- Mg3Zn3Se4Te2 in P3m1, Bi substituting for Te (site 1 of 2), 1 in 6: PBEsol (remark: doubtful: the moment doesn't fit the electron count, so bands are partly filled on this k-mesh) total spin moment m_s of the cell 0.556 μB, max. atomic spin moment m_s 0.106 μB